Simulation summary

PBEsol+DMFT run on Co2CaSiP [I4mm], (100) face, 3.8 Å film finished: largest paramagnetic-state d-shell local moment at long times = 0.324 μB, highest instantaneous on-site magnetic moment of the d electrons = 1.381 μB, effective mass enhancement = 1.495
LDA run on HfNi2As2 [P-3m1], (11-20) surface, 3.9 Å film finished: DOS near EF (about ±0.2 eV) = 0.754 states/eV per atom
GAM run on Ga2Al3N5 [C2/m], neutral Al vacancy (site 2 of 2), 40-atom cell, from the pure elements (remark: doubtful: it includes the strain energy of another functional's geometry) finished: defect formation enthalpy ΔHf = 5.29 eV
LDA run on Os2B3 [P63/mmc], (10-10) surface, 5.1 Å film (remark: doubtful: it includes the strain energy of another functional's geometry) finished: surface energy γ = 3.04 J/m^2
SevenNet-0+D3(BJ) (machine-learned potential) run on SnHf2SSe5 [Cm] finished: K0 = 30 GPa
HSE06 run on RbLiBr2 [Immm], (100) surface, 10.7 Å film finished: theoretical band gap Eg = 5.02 eV
PBEsol run on Pt12FeV3 [P4/mmm], Au_Pt center (site 2 of 5), 8.33% Au finished: DOS near EF (about ±0.4 eV) = 1.106 states/eV per atom, degree of spin polarisation around EF = 22.61 %, M_tot per cell = 7.745 μB, maximum site-projected spin moment = 3.291 μB
SevenNet-l3i5 (machine-learned potential) run on AlMo4W [P-1] finished: average volume per atom = 15.8 A^3/atom
r2SCAN run on Cd3Mg2S3Te2 [Cm], Sb_S center (site 2 of 3), 1 in 9 finished: unit cell dimension a = 7.460 Å, lattice parameter b = 4.308 Å, unit cell dimension c = 18.06 Å, average distance from the impurity site to the 4 nearest atoms = 2.736 Å, volume change per atom = 1.868 %
TASK run on Ru2CeP2 [I4/mmm] finished: theoretical band gap Eg = 0.00 eV
HSE06 run on WNb3C4 [R-3m], (11-20) face, 7.8 Å film (remark: doubtful: it includes the strain energy of another functional's geometry) finished: surface energy γ = 3.13 J/m^2
DD-RSH-CAM run on HfZr3Pt4Ga2Bi2 [C2] finished: theoretical band gap Eg = 1.05 eV
HSE06 run on Cd2Mg2S3Te [P3m1], (11-20) face, 10.5 Å film finished: theoretical Eg (direct) = 2.312 eV
HSE06 run on Au4PdCa5 [P4/mmm], (110) face, 7.5 Å film finished: DOS near EF (about ±0.2 eV) = 0.471 states/eV per atom
PBEsol run on Ga2Au, film, in (111) orientation,, about 10 Å thick, with Sb for the outermost Ga finished: workfunction = 4.21 eV
HSE06 run on Y3PSb2 [I4/mmm], (100) surface, 4.2 Å film finished: electron affinity = 3.39 eV